First-principles data

Calculations on LiCaAuAl (F-43m) with DFT-PBE yield a density of states N(E) averaged over approximately EF ± 0.2 eV of 0.490 states/eV per atom and an average Fermi velocity of 5.141 10⁵ m/s.
With TPSS, we obtain for C1 W1 (P63mc, No. 186) (-2% isotropic strain within the (0001) plane) a density of states N(E) averaged over approximately EF ± 0.2 eV of 0.411 states/eV per atom.
With rev-vdW-DF2, we obtain for L11 NiCu (R-3m, No. 166) (-0.8% [1-100] uniaxial strain) (remark: doubtful) a density of states N(E) averaged over approximately EF ± 0.2 eV of 0.782 states/eV per atom.
With DFT (r2SCAN), we obtain for Co1 Ru1 (P3m1, No. 156) a density of states N(E) averaged over approximately EF ± 0.2 eV of 0.973 states/eV per atom, a spin polarization near EF of -12.23 % and a maximum atom-resolved spin moment of 1.914 Bohr magnetons.
With LDA (VWN), we obtain for Co1 Fe2 Ni1 (P4/mmm, No. 123) (lattice fixed to that of CoPd2Ni) a density of states N(E) averaged over approximately EF ± 0.2 eV of 1.233 states/eV per atom, a spin polarization near EF of -73.23 % and a maximum atom-resolved spin moment of 2.792 Bohr magnetons.
Calculations on AuAg3In (R3m) (+3% biaxial strain in the (0001) plane, other dimensions held) with DFT-PBEsol yield a density of states N(E) averaged over approximately EF ± 0.2 eV of 0.307 states/eV per atom and an average in-plane stress (tensile positive) of 5.666 GPa.
With DFT (LDA), we obtain for In2 O1 (Pn-3m, No. 224) a density of states N(E) averaged over approximately EF ± 0.2 eV of 0.494 states/eV per atom.
With DFT (LDA), we obtain for Mo1 N4 Nb2 Zr1 (P-3m1, No. 164) a density of states N(E) averaged over approximately EF ± 0.2 eV of 0.378 states/eV per atom.
With DFT-PBEsol, we obtain for In1 La1 Li2 (Fm-3m, No. 225) a density of states N(E) averaged over approximately EF ± 0.2 eV of 0.271 states/eV per atom, an average Fermi velocity of 3.528 10⁵ m/s, an orientationally averaged unscreened plasma frequency of 1.873 eV and a mean ρ0 × λ over crystal directions of 52.24 10⁻¹⁶ Ω m².
Calculations on Ni2In-type MnPtGa with DFT (r2SCAN) yield a density of states N(E) averaged over approximately EF ± 0.2 eV of 0.304 states/eV per atom, a spin polarization near EF of -0.27 % and a maximum atom-resolved spin moment of 4.004 Bohr magnetons.
Calculations on PtAgCu2 (R-3m) (-0.8% uniaxial strain along [0001]) with vdW-DF-C09 yield a density of states N(E) averaged over approximately EF ± 0.2 eV of 0.369 states/eV per atom.
With MS2, we obtain for InGaNSb (Pmc21) a density of states N(E) averaged over approximately EF ± 0.2 eV of 0.113 states/eV per atom.
Calculations on Au1 Bi1 S1 Se1 (R3m, No. 160) with PBE+D3(BJ) yield a density of states N(E) averaged over approximately EF ± 0.2 eV of 0.256 states/eV per atom and an average Fermi velocity of 4.140 10⁵ m/s.
With DFT-PBE, we obtain for Ba1 Cu1 (P63/mmc, No. 194) (+3.6% isotropic strain within the (11-20) plane) a density of states N(E) averaged over approximately EF ± 0.2 eV of 0.710 states/eV per atom, an energy difference ΔE with respect to the unstrained lattice of 9.309 meV atom⁻¹ and an average in-plane stress (tensile positive) of 1.077 GPa.
With DFT (r2SCAN), we obtain for Ta3Ge4Si2 (C222) (+2% uniaxial strain along [001], other dimensions held) a density of states N(E) averaged over approximately EF ± 0.2 eV of 0.372 states/eV per atom and a stress along the uniaxial loading direction (positive for tension) of 8.280 GPa.
With DFT-PBE, we obtain for As1 Ga1 In1 Sb1 (R3m, No. 160) (+3.6% isotropic strain within the (0001) plane) a density of states N(E) averaged over approximately EF ± 0.2 eV of 0.116 states/eV per atom, an energy difference ΔE with respect to the unstrained lattice of 19.49 meV atom⁻¹ and an average in-plane stress (tensile positive) of 2.733 GPa.
Calculations on Re1 W3 (P2/m, No. 10) (+1% isotropic strain within the (001) plane) with DFT-PBEsol yield a density of states N(E) averaged over approximately EF ± 0.2 eV of 0.723 states/eV per atom, an average Fermi velocity of 6.012 10⁵ m/s, an energy difference ΔE with respect to the unstrained lattice of 5.054 meV atom⁻¹ and an average in-plane stress (tensile positive) of 5.509 GPa.
With DFT (r2SCAN), we obtain for Ag1 Ga1 Te2 (P4/mmm, No. 123) (pressurized to 1 GPa) a density of states N(E) averaged over approximately EF ± 0.2 eV of 0.441 states/eV per atom and an average Fermi velocity of 8.408 10⁵ m/s.
With DFT-PBEsol, we obtain for WC-type NbN (pressurized to 6 GPa) a density of states N(E) averaged over approximately EF ± 0.2 eV of 0.118 states/eV per atom.
With DFT (r2SCAN), we obtain for B2 Co1 Pt1 (Amm2, No. 38) a density of states N(E) averaged over approximately EF ± 0.2 eV of 0.426 states/eV per atom and an average Fermi velocity of 4.053 10⁵ m/s.
With rSCAN, we obtain for ReSeTe (P-6m2) a density of states N(E) averaged over approximately EF ± 0.2 eV of 0.919 states/eV per atom.
With vdW-DF-cx, we obtain for Hf1 N5 Ti2 Zr2 (R3m, No. 160) (+0.75% isotropic strain within the (0001) plane) a density of states N(E) averaged over approximately EF ± 0.2 eV of 0.384 states/eV per atom.
With DFT-PBEsol, we obtain for Pd1 Ti1 Zn2 (Fm-3m, No. 225) (+0.8% [110] uniaxial strain) a density of states N(E) averaged over approximately EF ± 0.2 eV of 0.508 states/eV per atom, an average Fermi velocity of 3.101 10⁵ m/s, an energy difference ΔE with respect to the unstrained lattice of 0.277 meV atom⁻¹ and a stress along the uniaxial loading direction (positive for tension) of 0.977 GPa.
Calculations on N1 Ti1 (P63/mmc, No. 194) with AM05 yield a density of states N(E) averaged over approximately EF ± 0.2 eV of 0.551 states/eV per atom.
With DFT-PBE, we obtain for H1 Zr1 (P42/mmc, No. 131) (lattice fixed to that of TiH) a density of states N(E) averaged over approximately EF ± 0.2 eV of 0.456 states/eV per atom and an average Fermi velocity of 4.535 10⁵ m/s.
Calculations on Se1 Te1 Zn2 (R-3m, No. 166) with DFT (r2SCAN) yield a density of states N(E) averaged over approximately EF ± 0.2 eV of 0.272 states/eV per atom and an average Fermi velocity of 5.826 10⁵ m/s.
Calculations on S1 Se3 W1 Zr1 (P3m1, No. 156) (lattice fixed to that of WMoSSe3) with PBE+D3(BJ) yield a density of states N(E) averaged over approximately EF ± 0.2 eV of 0.389 states/eV per atom.
With DFT-PBEsol, we obtain for B2 NiTi (Pm-3m) a density of states N(E) averaged over approximately EF ± 0.2 eV of 1.375 states/eV per atom, an average Fermi velocity of 3.453 10⁵ m/s and a total-energy difference E − E_P21/m of 49.86 meV atom⁻¹.
Calculations on Co1 Pd1 Si2 (P21, No. 4) (+2% isotropic strain within the (001) plane) with DFT-PBEsol yield a density of states N(E) averaged over approximately EF ± 0.2 eV of 0.425 states/eV per atom, an energy difference ΔE with respect to the unstrained lattice of 6.842 meV atom⁻¹ and an average in-plane stress (tensile positive) of 4.421 GPa.
With DFT (r2SCAN), we obtain for N4 Ta3 W3 (P4mm, No. 99) (+2.25% [001] uniaxial strain) a density of states N(E) averaged over approximately EF ± 0.2 eV of 0.246 states/eV per atom and a stress along the uniaxial loading direction (positive for tension) of 8.745 GPa.
Calculations on As1 In5 N4 (Imm2, No. 44) with DFT-PBE yield a density of states N(E) averaged over approximately EF ± 0.2 eV of 0.098 states/eV per atom, a Hill shear modulus of 40.69 GPa and a VRH-averaged elastic modulus E of 107.3 GPa.
Calculations on S4 Ta3 (C2/m, No. 12) (+2% [100] uniaxial strain) with DFT-PBE yield a density of states N(E) averaged over approximately EF ± 0.2 eV of 0.401 states/eV per atom, an energy difference ΔE with respect to the unstrained lattice of 2.911 meV atom⁻¹ and a stress along the uniaxial loading direction (positive for tension) of 2.675 GPa.